a-Ta2O5 (4.7 OH/nm²), reaction AcOH → OAc* + H* (by O-H scission; AcOH = acetic acid), surface cell area 1.27 nm²
functional: r2SCAN+rVV10
remark: one patch of a glass that a learned potential made; the slab has a lower form
net Bader charge of the reacting Ta atom at the TS: 3.05 e
net Bader charge of the reacting H atom at the TS: 0.65 e

bare Ru(0001) slab, reaction Ta(NMe2)5 → Ta(NMe2)4* + NMe2* (Ta(NMe2)5 = pentakis(dimethylamido)tantalum) at a full inhibitor layer of (dimethylamino)trimethylsilane (bound by SiMe3(NMe2) → SiC5H14N* + ½ H2; 1.9 per nm²), less one molecule per cell,, surface cell area 1.57 nm²
functional: r2SCAN+rVV10
remark: an unconfirmed saddle
net Bader charge of the reacting Ta atom at the TS: 2.35 e
net Bader charge of the reacting N atom at the TS: -1.11 e